Computed values

formula; symmetry; case; theory; result
PrMnO4; I41/amd; -; r2SCAN+rVV10; cell volume per atom 14.4 Å3/atom
rhombohedral Sc4As3S; R-3m; -; r2SCAN+rVV10; "elastic shear modulus 66 GPa; modulus of elasticity 162 GPa"
hexagonal DyMgAg; P-62m; -; r2SCAN; bulk elastic modulus 63 GPa
tetragonal CuCd2AlTe4 (102) surface; I-42m; -; r2SCAN+rVV10; VBM depth below vacuum 5.12 eV
orthorhombic CrMn2B4; Immm; -; r2SCAN; "maximum local magnetic moment 2.33 μB; magnetic polarization J 0.72 T; magnitude of the spin polarization at the Fermi level 42 %; E(lowest non-FM order) − E(FM) -23 meV per magnetic atom"
A15 Nb3Ga; -; -; r2SCAN; total magnetic moment per atom 0.00 μB per atom
BaGeTeO6; P312; -; HSE06; calculated electronic band gap 5.08 eV
monoclinic SrSb2; P2_1/m; -; r2SCAN+rVV10; lowest formation energy of an A_B + B_A antisite defect pair 2.37 eV
rhombohedral Ge3As2Se6; R-3m; -; r2SCAN+rVV10; "density 5.67 g/cm³; E_compound − E_competing phases 112 meV per atom; crystal binding energy relative to isolated atoms 3.27 eV/atom"
triclinic NiV11O18 (10-2) surface; P1; -; r2SCAN; "hydrogen adsorption energy calculated with the r²SCAN functional -0.30 eV; sulfur adsorption energy calculated with the r²SCAN functional -0.53 eV; r2SCAN adsorption energy of H relative to that of S 0.23 eV"
orthorhombic Fe3Ga2Ge4; Cmcm; no spin; r2SCAN; cell volume per atom 13.5 Å3/atom
triclinic Li4Ni3Ti3Sb2O16; P1; -; r2SCAN+U; "maximum local magnetic moment 1.68 μB; magnetic polarization J 0.00 T; E(lowest non-FM order) − E(FM) -2 meV per magnetic atom"